We ran PBEsol + Landauer transport on the Mo(110)/Cu(111) (bcc/fcc) contact with an interlayer of 15.5 O atoms per nm² (listed bottom to top, common cell with 11:14 surface unit cells, peak strain 1.7%, successive crystals' close-packed directions rotated 4°) (remark: the same calculation in r2SCAN missed its lab check on sharp joins of pure metals; an idealized interface) and found that its areal resistance is 6.15 fΩ m², its mean electron reflection probability for incidence from the lower Mo is 88.1 %, its ⟨R⟩ for electrons impinging from the top Cu lead is 87.2 % and its Landauer–Büttiker conductance per unit area is 0.1425 ×10¹⁵ S/m². We ran HSE06 on r2SCAN+rVV10 geometries on tetragonal P42/nmc Hf0.5Zr0.5O2 with Er substituting 12.5% of the cation sites and charge-compensating vacancies on 3.12% of the O sites (fully relaxed Hf14Zr14Er4O62 supercell, one special quasi-random structure) (remark: not checked against measurements; 4f levels left out) and found that its calculated energy band gap (counting any defect levels) is 5.63 eV. When gaseous ScCl3(NH2Me) is calculated with PBE0-D3(BJ), the Sc-L bond length (L bound through Cl) is 2.301 angstrom, the Sc-L bond length (L bound through N) is 2.234 angstrom, the IAO partial charge of the central Sc atom is 1.24 e and the QTAIM charge on the central Sc is 2.00 e. We ran r2SCAN+rVV10 on hexane adsorbed on bare Cu(111) (associative (non-dissociative) adsorption at 0.67 nm⁻²) and found that its net atoms-in-molecules (Bader) charge on the adsorbate is -0.06 e and its ΔΦ_ads is -0.44 eV. When a Ga atom (bonded to 4 O; 2.73 Å from the defect) at interstitial H (charge -1; as H on metal; nearest metals Ga at 1.6 Å, In at 2.7 Å, Ga at 2.7 Å, Ga at 2.9 Å and Zn at 2.9 Å) in low-density non-crystalline InGaZnO4 (mass density 5.24 g/cm³) is calculated with r²SCAN (remark: such values missed their lab check; a learned potential made the glass; usually not the lowest form at this charge), the gallium-71 quadrupolar coupling C_Q is 21.3 MHz and the electric-field-gradient (EFG) asymmetry η is 0.47. When interstitial Zn in diamond cubic Si in Fd-3m (charge +1, spin 1/2, about Td symmetry, nucleus: Si with 4 Si at 2.35 to 2.36 Å, 4.72 Å from the atom with the most spin, mean of 4 alike) is calculated with HSE (remark: probably depends on the cell's size; the isotropic part lacks core polarization), the smallest-magnitude principal value of the ²⁹Si hyperfine tensor is -14.2 MHz, the intermediate-magnitude principal value of the ²⁹Si hyperfine tensor is -14.2 MHz and the ²⁹Si HF tensor principal value Aii (largest in magnitude) is -14.9 MHz. When gaseous SeI2 is calculated with PBE0-D3(BJ), the Se-L bond length (L bound through I) is 2.501 angstrom, the IAO partial charge of the central Se atom is 0.00 e and the QTAIM charge on the central Se is 0.03 e. We ran r2SCAN+rVV10//rev-vdW-DF2 on BCl3 adsorbed on the Rh(211) surface (remark: the same calculation in rev-vdW-DF2 missed its lab check on binding energies; the slab's lower magnetic state isn't used) and found that its adsorption free energy in the harmonic approximation at 200 °C and 10 Pa is -0.94 eV, its adsorption free energy in the harmonic approximation at 300 °C and 10 Pa is -0.70 eV and its adsorption free energy in the harmonic approximation at 400 °C and 10 Pa is -0.46 eV. We ran LAK ΔSCF on r2SCAN geometries on an O atom (neighbours Zn at 1.86 Å (which has 4 O), Zn at 1.90 Å (4 O), Zn at 1.92 Å (4 O)) in amorphous In-Ga-Zn-O (In:Ga:Zn = 1:3:6) (sample 1, generated by quenching, no defect introduced) (remark: not checked against measurements; a learned potential made the glass) and found that its O 1s chemical shift in binding energy, referenced to the average of all O sites in the defect-free film is -0.70 eV. We ran detailed balance with unit sticking on optB88-vdW//rev-vdW-DF2 on C2H6 adsorbed on Mo(111) (remark: the same calculation in rev-vdW-DF2 missed its lab check on binding energies) and found that its log₁₀ of the desorption rate coefficient in s⁻¹ at 200 °C is 11.3, its log₁₀ of the desorption rate coefficient in s⁻¹ at 300 °C is 11.7 and its log₁₀ of the desorption rate coefficient in s⁻¹ at 400 °C is 12.0. We ran optB88-vdW//rev-vdW-DF2 on the surface reaction Hf(N(CH3)2)_ads → Hf_ads + N(CH3)2_ads on Hf/N-terminated HfN(100) (remark: the same calculation in rev-vdW-DF2 missed its lab check; the program warned about an electronic state) and found that its activation energy (Ea) relative to the adsorbed reactant state is 1.19 eV. When AlH(CH3)2F* on Al-terminated Al3Ta(110) is calculated with optB88-vdW//rev-vdW-DF2 (remark: the same calculation in rev-vdW-DF2 missed its lab check), the formation energy referenced to solid Al and gas-phase CH4, HF and H2 is -2.20 eV. When HfCl4 adsorbed on a full inhibitor layer of 3-hexyne (bound by hexyne → C6H9* + ½ H2; 3.0 per nm²), less one molecule per cell, on bare Pt(111) surface (A = 1.67 nm² per cell) is calculated with transition-state theory on r2SCAN+rVV10 (remark: not checked against measurements; with estimated vibrations), the Arrhenius activation energy of molecular desorption at 250 °C is 1.45 eV, the log10 of the pre-exponential factor for molecular desorption in s⁻¹ at 250 °C is 17.2, the log10(k_des/s⁻¹) for molecular desorption at 150 °C is -0.1, the log10(k_des/s⁻¹) for molecular desorption at 250 °C is 3.2 and the log10(k_des/s⁻¹) for molecular desorption at 350 °C is 5.4. When an In atom (bonded to 6 O at 2.07 to 2.27 Å) in amorphous In-Ga-O with In:Ga = 1:1 (sample 2, generated by quenching, no defect introduced) is calculated with LAK on r2SCAN geometries (remark: such values missed their lab check, which had only other elements; a learned potential made the glass), the ¹¹⁵In nuclear quadrupole coupling constant (C_Q) is -194 MHz. When the RuSi(110) surface process RuCl4* + SiI3* → RuCl3* + SiClI3* (CsCl-type crystal, terminated by Ru and Si atoms) is calculated with harmonic transition-state theory on RPBE//rev-vdW-DF2 (remark: the path may rise further; only an estimate, as no saddle converged; further bonds break past the saddle), the log10 of the forward rate coefficient in s⁻¹ per surface site at 200 °C, for unit coverages of the reactants is -1.3, the log10 of the forward rate coefficient in s⁻¹ per surface site at 300 °C, for unit coverages of the reactants is 1.3, the log10 of the forward rate coefficient in s⁻¹ per surface site at 400 °C, for unit coverages of the reactants is 3.1 and the log₁₀(k_−1/s⁻¹), reverse step, per site with θ = 1 for each reacting adsorbate, T = 300 °C is 6.8. When L12 Mg3In in Pm-3m (r²SCAN geometry) is calculated with PBEsol + Boltzmann transport with a constant mean free path (remark: not checked against measurements), the transverse orbital magnetoresistance ratio averaged over three axes for field times mean free path of 100 T nm is 2.4 %, the transverse orbital magnetoresistance ratio averaged over three axes for field times mean free path of 1000 T nm is 49 %, the orbital Δρ/ρ (B ∥ I, three-axis average, Bℓ = 100 T nm) is 1.7 % and the orbital Δρ/ρ (B ∥ I, three-axis average, Bℓ = 1000 T nm) is 29 %.